DFT results

Calculations on ZrCuSiP [P4/nmm] with WC (remark: doubtful) yield a density of states within about 0.4 eV of the Fermi level of 0.179 states/eV per atom.

With r²SCAN+SOC, we obtain for the La_i (q = 0) defect in La5CSe4 [I4] (periodic cell with 40 atoms) a density of states within about 0.4 eV of the Fermi level of 0.460 states/eV per atom.

Calculations on MgSc14Hf [P4/mmm] with HSEsol yield a density of states within about 0.4 eV of the Fermi level of 1.215 states/eV per atom.

With r2SCAN, we obtain for a neutral Rh-on-La antisite in La2Rh3Al [R-3m] (24-atom cell) a density of states within about 0.4 eV of the Fermi level of 0.474 states/eV per atom.

Calculations on CrCoPt2 [P4/mmm] with HISS yield a density of states within about 0.4 eV of the Fermi level of 0.463 states/eV per atom, a spin polarisation near the Fermi level of 27.13 % and a largest spin moment on one atom of 3.614 μB.

Calculations on CaIr2Zn4 [I4/mmm] with PBEsol yield a density of states within about 0.4 eV of the Fermi level of 0.548 states/eV per atom.

With HSE06, we obtain for La3Ag2NiSn3 [P-62m] a density of states within about 0.4 eV of the Fermi level of 0.500 states/eV per atom.

Calculations on La2PdZn [P2_1/m] with PBEsol yield a density of states within about 0.4 eV of the Fermi level of 0.985 states/eV per atom.

With BEEF-vdW, we obtain for L12 Ni3Ge a density of states within about 0.4 eV of the Fermi level of 0.765 states/eV per atom.

Calculations on the V_Sc (q = 0) defect in MgScZn3 [P2_1/m] (periodic cell with 40 atoms) with HSEsol yield a density of states within about 0.4 eV of the Fermi level of 0.396 states/eV per atom.

Calculations on Ca4Ir2Rh2AlGa [C2] with HSE12s yield a density of states within about 0.4 eV of the Fermi level of 0.338 states/eV per atom.

Calculations on TiSiGe [P2/c] with PBEsol yield a density of states within about 0.4 eV of the Fermi level of 0.371 states/eV per atom.

With r²SCAN+rVV10, we obtain for Re substituting for In (3-fold site) in In3Se4 [R-3m] (1 in 12) a density of states within about 0.4 eV of the Fermi level of 0.203 states/eV per atom, a spin polarisation near the Fermi level of -36.63 %, a net spin moment of the cell of 1.88 μB and a largest spin moment on one atom of 1.662 μB.

Calculations on L12 FePd3 [Pm-3m] with HSE06 yield a density of states within about 0.4 eV of the Fermi level of 0.388 states/eV per atom, a spin polarisation near the Fermi level of -29.00 % and a largest spin moment on one atom of 3.821 μB. In experiments on it, the ordered moment is 3 μB (for Fe, atomically ordered, neutron diffraction).

With r2SCAN, we obtain for the Ir_i (q = 0) defect in SrIrIn2Ga2 [Pmma] (periodic cell with 24 atoms) a density of states within about 0.4 eV of the Fermi level of 0.186 states/eV per atom.

Calculations on Sc6Zn5Si [Cmmm] with HISS yield a density of states within about 0.4 eV of the Fermi level of 0.444 states/eV per atom.